DFT results

O vacancy with 2 of its neighboring O swapped for 2 N, near the a-HfO2/a-In2O3 interface, z = 0.6 Å into amorphous In2O3, with z = 0 at interface 1; hybrid DFT (HSE06) (remark: one site in one model; one charge is only metastable; the glass itself may hold the carrier; includes a wider rearrangement of the stack; an unsure charge correction; this method missed its lab check); Fermi level above the amorphous In2O3 VBM at which charge states +2 and +1 have equal formation energy 2.71 eV; Fermi level above the amorphous In2O3 VBM at which charge states +2 and 0 have equal formation energy 2.69 eV